First-principles data

| formula | system | method | remark | α$_{iso}$ (static, electronic) [Å3] |
|---|---|---|---|---|
| gaseous BHMe2 | name: dimethylborane | ωB97M-V without VV10//ωB97X-D3(BJ) | not checked against measurements | 6.25 |
| gaseous TiF(OH) | name: fluoro(hydroxo)titanium | ωB97M-V without VV10//ωB97X-D3(BJ) | not checked against measurements | 8.52 |
| gaseous SiF2(OSiH3) | name: difluoro(siloxo)silicon | ωB97M-V without VV10//ωB97X-D3(BJ) | not checked against measurements | 8.24 |
| gaseous WOCl4(OMe2) | name: tetrachloro(dimethyl ether)oxotungsten | ωB97M-V without VV10//ωB97X-D3(BJ) | not checked against measurements | 20.2 |
| gaseous Hf(CH2tBu)Cl3 | name: trichloro(neopentyl)hafnium | ωB97M-V without VV10//ωB97X-D3(BJ) | not checked against measurements | 21.2 |
| gaseous AlMe3(NCMe) | name: (acetonitrile)trimethylaluminium | ωB97M-V without VV10//ωB97X-D3(BJ) | not checked against measurements | 14.7 |
| gaseous AlH2(nPr) | name: dihydrido(propyl)aluminium | ωB97M-V without VV10//ωB97X-D3(BJ) | not checked against measurements | 10.1 |
| gaseous Mo(PhEt)(CO) | name: carbonyl(ethylbenzene)molybdenum | ωB97M-V without VV10//ωB97X-D3(BJ) | not checked against measurements | 21.6 |
| gaseous MoH5 | name: molybdenum pentahydride | ωB97M-V without VV10//ωB97X-D3(BJ) | not checked against measurements | 7.39 |
| gaseous MoCl3(PMe3)2 | name: trichlorobis(trimethylphosphine)molybdenum | ωB97M-V without VV10//ωB97X-D3(BJ) | not checked against measurements | 31.3 |
| gaseous TaOF | name: fluorooxotantalum | ωB97M-V without VV10//ωB97X-D3(BJ) | not checked against measurements; spin-contaminated | 9.05 |
| gaseous SbO2Br | name: bromodioxoantimony | ωB97M-V without VV10//ωB97X-D3(BJ) | not checked against measurements | 9.90 |
| gaseous As(OEt)2 | name: diethoxoarsenic | ωB97M-V without VV10//ωB97X-D3(BJ) | not checked against measurements | 13.6 |
| gaseous S2 | name: disulfur | ωB97M-V without VV10//ωB97X-D3(BJ) | not checked against measurements | 6.11 |
| gaseous SiCl2(C2H4) | name: dichloro(ethylene)silicon | ωB97M-V without VV10//ωB97X-D3(BJ) | not checked against measurements | 11.2 |
| gaseous Pd(acac) | name: (acetylacetonato)palladium | ωB97M-V without VV10//ωB97X-D3(BJ) | not checked against measurements | 14.8 |
| gaseous Se(CF3)2 | name: bis(trifluoromethyl)selenium | ωB97M-V without VV10//ωB97X-D3(BJ) | not checked against measurements | 8.74 |
| gaseous Co(MeCp) | name: (methylcyclopentadienyl)cobalt | ωB97M-V without VV10//ωB97X-D3(BJ) | not checked against measurements | 13.5 |
| gaseous Co(SiH3) | name: (silyl)cobalt | ωB97M-V without VV10//ωB97X-D3(BJ) | not checked against measurements | 10.9 |
| gaseous Mo(vinyl)F5 | name: pentafluoro(vinyl)molybdenum | ωB97M-V without VV10//ωB97X-D3(BJ) | not checked against measurements | 11.1 |
| gaseous Bi(OH)2 | name: dihydroxobismuth | ωB97M-V without VV10//ωB97X-D3(BJ) | not checked against measurements | 8.04 |
| gaseous BCl(OMe) | name: chloro(methoxo)boron | ωB97M-V without VV10//ωB97X-D3(BJ) | not checked against measurements | 7.49 |
| gaseous IO | name: iodine monoxide | ωB97M-V without VV10//ωB97X-D3(BJ) | not checked against measurements | 5.75 |
| gaseous SeHEt | name: ethylhydridoselenium | ωB97M-V without VV10//ωB97X-D3(BJ) | not checked against measurements | 8.38 |